Simulation summary

TaAl3 (I4/mmm), D022 structure, in biaxial tension in (100), equal strains in the plane, free along its normal by RPBE (remark: not checked against measurements; in r2SCAN an instability sets in before the peak) => ideal biaxial strength (first peak of the true stress) 13.9 GPa, engineering biaxial strain at the peak stress 10 %